Simulation summary

Task: estimate the MN15-L result for trigonal K$_2$NaO$_9$Ta$_3$ [P$\bar{3}$m1] (remark: doubtful).
Answer: directionally averaged hole effective mass (harmonic mean) 1.457 m_0

Task: estimate the r²SCAN result for rhombohedral AuO$_2$Y [R$\bar{3}$m] (remark: doubtful).
Answer: directionally averaged hole effective mass (harmonic mean) 0.583 m_0

Q: What does r²SCAN give for SrAl2SnO6 [R3] (remark: doubtful)?
A: The directionally averaged hole effective mass (harmonic mean) is 3.931 m_0.

Task: estimate the GGA-PBEsol result for tetragonal GaInLi$_2$Te$_4$ [I$\bar{4}$].
Answer: directionally averaged hole effective mass (harmonic mean) 0.362 m_0, Voigt–Reuss–Hill shear modulus 11.35 GPa, Hill-averaged Young's modulus 29.95 GPa, single-crystal elastic constant C11 36.69 GPa and single-crystal elastic constant C12 19.95 GPa

Q: What does HISS+SOC give for orthorhombic Ag$_2$HgS$_2$SnTe$_2$ [Fmm2] (remark: doubtful)?
A: The directionally averaged hole effective mass (harmonic mean) is 0.241 m_0.

Q: What does r²SCAN give for Rb2Ag2HfS4 [C222]?
A: The directionally averaged hole effective mass (harmonic mean) is 0.879 m_0.

Task: estimate the TM result for trigonal C$_4$Si$_3$Ti [P3m1].
Answer: directionally averaged hole effective mass (harmonic mean) 0.734 m_0

Q: What does mTASK give for tetragonal O$_4$SbV [I4$_1$/amd]?
A: The directionally averaged hole effective mass (harmonic mean) is 0.437 m_0.

Task: estimate the optB86b-vdW result for Zn3STeSe [Cc].
Answer: directionally averaged hole effective mass (harmonic mean) 0.262 m_0

Q: What does GGA-PBEsol give for rhombohedral Cd$_3$Te$_7$Zn$_4$ [R3m]?
A: The directionally averaged hole effective mass (harmonic mean) is 0.196 m_0, the Voigt–Reuss–Hill shear modulus is 18.49 GPa, the Hill-averaged Young's modulus is 48.85 GPa, the single-crystal elastic constant C11 is 72.73 GPa and the single-crystal elastic constant C12 is 31.71 GPa.

Task: estimate the SCAN result for orthorhombic Cd$_2$Cs$_4$SiSn [Amm2].
Answer: directionally averaged hole effective mass (harmonic mean) 0.693 m_0

Q: What does HSE give for tetragonal calcium thioaluminate [P$\bar{4}$2m] (remark: doubtful)?
A: The directionally averaged hole effective mass (harmonic mean) is 1.113 m_0.

Task: estimate the TPSS result for cubic KO$_2$Rh [Fd$\bar{3}$m] (remark: doubtful).
Answer: directionally averaged hole effective mass (harmonic mean) 4.570 m_0

Q: What does r²SCAN give for Mg4SbPN6 [Cm]?
A: The directionally averaged hole effective mass (harmonic mean) is 1.421 m_0.

Q: What does mBEEF give for rhombohedral Ga$_2$O$_5$Zn$_2$ [R3m]?
A: The directionally averaged hole effective mass (harmonic mean) is 1.344 m_0.

Task: estimate the DFT-LDA result for trigonal AsBrTe [P3m1].
Answer: directionally averaged hole effective mass (harmonic mean) 0.493 m_0, Voigt–Reuss–Hill shear modulus 21.01 GPa, Hill-averaged Young's modulus 52.50 GPa, single-crystal elastic constant C11 83.67 GPa and single-crystal elastic constant C12 21.67 GPa